Computed values

BiMgCoO₅ (P2₁/c)
functional: r2SCAN+U
energy above the convex hull: 121 meV atom⁻¹
density: 5.84 g cm⁻³
energy of formation including the spin-orbit interaction: -1.436 eV atom⁻¹

RbCuS (Pnma)
functional: r2SCAN+rVV10
electron effective mass along b: 0.27 m0
electron effective mass along c: 1.0 m0
effective mass of electrons along the crystallographic a axis: 1.6 m0

LiBa4Y2Cu5O14 (Fmm2)
functional: DFT-r2SCAN
E_form: -2.13 eV atom⁻¹

Sr₃Fe₂O₅ (Immm)
functional: r2SCAN + SOC
orbital moment of Fe for c-axis magnetisation: 0.041 μB
orbital magnetic moment of iron with spins along the b axis: 0.041 μB

Na₃Cr(CO₃)(PO₄) (P2₁/m)
functional: r2SCAN+U shifted to the HSE06 gap
refractive index n along [010] at λ = 589 nm: 1.56
index of refraction at 589 nm along a principal axis tilted 23° from a: 1.62
589 nm refractive index for polarization 24° off the c-axis: 1.63

Y₃Ni₂Pd (P4/mmm)
functional: DFT-r2SCAN
mean atoms-in-molecules (AIM) charge on Y: 1.54 e
mean atoms-in-molecules (AIM) charge on Ni: -1.53 e
mean atoms-in-molecules (AIM) charge on Pd: -1.57 e

ordered KBr₀.₇₅Cl₀.₂₅ (Cmmm)
functional: DFT-HSE06
calculated bandgap: 5.75 eV

Li₂LaAcF₈ (I4̄)
functional: DFT-r2SCAN
shortest Li–F distance: 1.89 Å
shortest La–F distance: 2.40 Å
shortest Ac–F distance: 2.48 Å

C22H24CuN14O6 (P-1)
functional: r2SCAN+rVV10
shortest O–H distance: 0.97 Å
shortest C–H distance: 1.08 Å
shortest C–O distance: 1.25 Å
shortest C–N distance: 1.31 Å
shortest Cu–O distance: 1.96 Å

SmCr₂Si₂ (I4/mmm)
functional: DFT-r2SCAN
samarium 5d density of states at the Fermi energy per eV per samarium atom: 0.43
chromium 3d density of states at the Fermi energy per eV per chromium atom: 0.53
silicon 3p density of states at the Fermi energy per eV per silicon atom: 0.21

Tl₄CdI₆ (P4/mnc)
functional: r2SCAN+rVV10 shifted to the HSE06 gap
RI at 589 nm (polarization ⊥ c): 2.69
refractive index at 589 nm for light polarized along c: 2.72

Cs₂TlNpBr₆ (Pmmn)
functional: r2SCAN+U
total magnetic moment per atom: 0.40 μB/atom

Sc₂NiIr₃Si₄ (P4̄m2)
functional: DFT-r2SCAN
average Bader volume of Sc: 11.0 Å^3
average Bader volume of Ni: 13.0 Å^3
average Bader volume of Ir: 25.4 Å^3
average Bader volume of Si: 10.5 Å^3

Hf₅Co₂Ir (I4/mcm)
functional: DFT-r2SCAN
avg. Im ε_inter for λ from 800 to 2500 nm: 44

Hf₆Ni₇Al₁₆ (Fm3̄m)
functional: DFT-r2SCAN
shear modulus G: 106 GPa
Young's modulus: 256 GPa
Poisson's ratio: 0.21
density: 7.45 g cm⁻³
bulk modulus: 146 GPa
universal anisotropy index (5G_V/GR + KV/KR − 6): 0.08

Y3Mg3PtGe2 (P-62m)
functional: DFT-r2SCAN
CIELAB lightness L*: 73
CIELAB a*: 8
CIE 1976 b* coordinate: -5
C*: 10